Computed values

Task: estimate the optB88-vdW//rev-vdW-DF2 result for the reaction Ru(PhEt)(chd)* + O* → Ru(cyclo[CH2CHCHCHCHCH])(PhEt)* + OH* on Ru(0001) (PhEt: ethylbenzene, chd: 1,3-cyclohexadiene) (remark: the same calculation in rev-vdW-DF2 missed its lab check).
Answer: transition-state energy relative to the separately adsorbed reactants 1.97 eV

Q: What does RPBE//rev-vdW-DF2 give for the reaction Mo(N(CH3)2)4* + H* → Mo(N(CH3)2)3* + HN(CH3)2* on Mo(110) precovered with 11.4 H per nm² (A = 1.75 nm²)?
A: The transition-state energy relative to the separately adsorbed reactants is 1.66 eV.